LiBa2Cu in #194
functional: vdW-DF3-opt2
ρ: 3.89 g cm⁻³
energy relative to the most stable decomposition products: 35 meV atom⁻¹
electronic density of states at the Fermi level N(EF): 0.50 per eV per atom

Fe3Ge in #221
functional: r2SCAN+rVV10
ρ: 8.20 g cm⁻³
energy relative to the most stable decomposition products: -21 meV atom⁻¹
cohesive energy per atom: 4.80 eV atom⁻¹
electronic density of states at the Fermi level N(EF): 0.35 per eV per atom

Ga2Se5 in #12
functional: r2SCAN+D4
ρ: 5.05 g cm⁻³
energy relative to the most stable decomposition products: 36 meV atom⁻¹

CaRhP in #198
functional: DFT (r2SCAN)
ρ: 4.93 g cm⁻³
energy relative to the most stable decomposition products: -39 meV atom⁻¹
cohesive energy per atom: 4.79 eV atom⁻¹
electronic density of states at the Fermi level N(EF): 0.21 per eV per atom

Cu2ZnSiTeSe3 in #1
functional: r2SCAN+rVV10
ρ: 5.49 g cm⁻³
energy relative to the most stable decomposition products: 24 meV atom⁻¹
cohesive energy per atom: 3.57 eV atom⁻¹

Hg2ZnS3 in #9
functional: r2SCAN+rVV10
ρ: 6.70 g cm⁻³
energy relative to the most stable decomposition products: 35 meV atom⁻¹
cohesive energy per atom: 2.52 eV atom⁻¹

MgNi3Si2 in #194
functional: DFT (r2SCAN)
ρ: 5.80 g cm⁻³
energy relative to the most stable decomposition products: 24 meV atom⁻¹
cohesive energy per atom: 4.64 eV atom⁻¹
electronic density of states at the Fermi level N(EF): 0.40 per eV per atom

DyPt4In4 in #194
functional: DFT (r2SCAN)
ρ: 12.87 g cm⁻³
energy relative to the most stable decomposition products: -4 meV atom⁻¹
electronic density of states at the Fermi level N(EF): 0.37 per eV per atom

Rb2VF4 in #139
functional: DFT (r2SCAN)
ρ: 4.14 g cm⁻³
cohesive energy per atom: 4.43 eV atom⁻¹

Ho2C2Te in #12
functional: hybrid DFT (HSE06)
ρ: 8.27 g cm⁻³
energy relative to the most stable decomposition products: -7 meV atom⁻¹

PdAg7 in #225
functional: DFT (r2SCAN)
ρ: 10.57 g cm⁻³
energy relative to the most stable decomposition products: 0 meV atom⁻¹
cohesive energy per atom: 3.06 eV atom⁻¹
electronic density of states at the Fermi level N(EF): 0.22 per eV per atom

ZrNbAg in #129
functional: DFT (r2SCAN)
ρ: 8.41 g cm⁻³
energy relative to the most stable decomposition products: 8 meV atom⁻¹
cohesive energy per atom: 5.07 eV atom⁻¹
electronic density of states at the Fermi level N(EF): 0.83 per eV per atom

U3Co2Si7 in Cmmm
functional: DFT (r2SCAN)
ρ: 8.69 g cm⁻³
energy relative to the most stable decomposition products: -2 meV atom⁻¹
cohesive energy per atom: 5.38 eV atom⁻¹
electronic density of states at the Fermi level N(EF): 0.52 per eV per atom

Hf2SnN MAX phase in #194
functional: DFT (r2SCAN)
ρ: 12.26 g cm⁻³
energy relative to the most stable decomposition products: 63 meV atom⁻¹
cohesive energy per atom: 6.33 eV atom⁻¹
electronic density of states at the Fermi level N(EF): 0.38 per eV per atom

Y4P3 in #166
functional: optB86b-vdW
ρ: 4.33 g cm⁻³
energy relative to the most stable decomposition products: 23 meV atom⁻¹
electronic density of states at the Fermi level N(EF): 0.28 per eV per atom

Sr2Ta5O9 in #123
functional: DFT (r2SCAN)
ρ: 9.86 g cm⁻³
energy relative to the most stable decomposition products: 48 meV atom⁻¹
cohesive energy per atom: 7.12 eV atom⁻¹
electronic density of states at the Fermi level N(EF): 0.13 per eV per atom

FeGeO3 clinopyroxene
functional: r2SCAN+U
ρ: 5.11 g cm⁻³
energy relative to the most stable decomposition products: 8 meV atom⁻¹

K3Ge3N5 in #2
functional: DFT (r2SCAN)
ρ: 3.90 g cm⁻³
energy relative to the most stable decomposition products: 70 meV atom⁻¹
cohesive energy per atom: 3.64 eV atom⁻¹

TiSnO4 in #35
functional: DFT (PBEsol)
ρ: 5.64 g cm⁻³
energy relative to the most stable decomposition products: 28 meV atom⁻¹

Cu2SnSe2S in #9
functional: DFT (r2SCAN)
ρ: 5.45 g cm⁻³
energy relative to the most stable decomposition products: 20 meV atom⁻¹
cohesive energy per atom: 3.54 eV atom⁻¹

BaSe3 in #113
functional: DFT (r2SCAN)
ρ: 5.36 g cm⁻³
energy relative to the most stable decomposition products: -20 meV atom⁻¹
cohesive energy per atom: 3.65 eV atom⁻¹
lab value: density = 5.52 g/cm³ (BaS3 type, X-ray powder diffraction)

CuP2O6 in #15
functional: DFT (r2SCAN)
ρ: 3.61 g cm⁻³
energy relative to the most stable decomposition products: 14 meV atom⁻¹
cohesive energy per atom: 5.04 eV atom⁻¹

In2MoO6 in P42/mnm
functional: r2SCAN+U
ρ: 6.32 g cm⁻³
energy relative to the most stable decomposition products: 71 meV atom⁻¹

Li2NiTiO4 in #10
functional: r2SCAN+U
ρ: 4.27 g cm⁻³
energy relative to the most stable decomposition products: 38 meV atom⁻¹

Sr3ZnTa2O9 in #164
functional: DFT (r2SCAN)
ρ: 7.13 g cm⁻³
energy relative to the most stable decomposition products: -12 meV atom⁻¹
cohesive energy per atom: 6.29 eV atom⁻¹

V5P2N in #55
functional: DFT (r2SCAN)
ρ: 6.01 g cm⁻³
energy relative to the most stable decomposition products: 24 meV atom⁻¹
cohesive energy per atom: 5.34 eV atom⁻¹
electronic density of states at the Fermi level N(EF): 0.49 per eV per atom

Tb3Ni6Ga2 in #229
functional: DFT (r2SCAN)
ρ: 9.31 g cm⁻³
energy relative to the most stable decomposition products: -13 meV atom⁻¹
electronic density of states at the Fermi level N(EF): 0.69 per eV per atom

Fe3GaN in #166
functional: DFT (r2SCAN)
ρ: 7.49 g cm⁻³
energy relative to the most stable decomposition products: 175 meV atom⁻¹
cohesive energy per atom: 4.41 eV atom⁻¹
electronic density of states at the Fermi level N(EF): 0.19 per eV per atom

Hf2AlN MAX phase in P63/mmc
functional: DFT (PBEsol)
ρ: 10.72 g cm⁻³
energy relative to the most stable decomposition products: 5 meV atom⁻¹
electronic density of states at the Fermi level N(EF): 0.33 per eV per atom

SrCo2Ge2 in #139
functional: DFT (LDA)
ρ: 7.12 g cm⁻³
energy relative to the most stable decomposition products: -66 meV atom⁻¹
electronic density of states at the Fermi level N(EF): 0.38 per eV per atom

Sc4Ni2In5 in #10
functional: DFT (r2SCAN)
ρ: 6.48 g cm⁻³
energy relative to the most stable decomposition products: 10 meV atom⁻¹
cohesive energy per atom: 3.94 eV atom⁻¹
electronic density of states at the Fermi level N(EF): 0.55 per eV per atom

ZrGe2O6 in #162
functional: r2SCAN+rVV10
ρ: 5.91 g cm⁻³
energy relative to the most stable decomposition products: 40 meV atom⁻¹
cohesive energy per atom: 5.98 eV atom⁻¹